Ir(MeCp)(cod) adsorbed on Ir(111) precovered with 3.7 NH per nm², 1.61 nm² cell, cod: 1,5-cyclooctadiene by optB88-vdW//rev-vdW-DF2 (remark: the same calculation in rev-vdW-DF2 missed its lab check on clean surfaces; the layer has a lower arrangement that the search missed; the search may have missed a lower arrangement of the layer) => adsorption energy (negative if bound) -1.27 eV
WCl5 on amorphous Al2O3 (7.2 F per nm²), adsorbed without dissociation, 0.90/nm² by RPBE-D3//r2SCAN+rVV10 (remark: not checked against measurements; partly dissociated, with a bond stretched by over 18%; one small patch, and a learned potential made the glass; the surface is metastable, as it has a lower form; a bond of the surface opens) => adsorption energy (negative if bound) -1.76 eV
chd adsorbed on Mo(110) precovered with 10.7 O per nm², 1.12 nm² cell, chd: 1,3-cyclohexadiene by r2SCAN+rVV10//rev-vdW-DF2 (remark: the same calculation in rev-vdW-DF2 missed its lab check on clean surfaces; the layer rearranges into a higher form than its reference, and a lower one may exist; the layer has a lower arrangement that the search missed) => adsorption energy (negative if bound) -2.43 eV, change in adsorption energy from the clean surface (positive if weaker) 0.61 eV
SiCl4 on the Si-terminated ZrSi2(021) surface (axes c < a < b) by rev-vdW-DF2 (remark: this method missed its lab check) => adsorption energy (negative if bound) -0.36 eV, formation energy (against HCl(g), SiH4(g) and H2(g)) -3.52 eV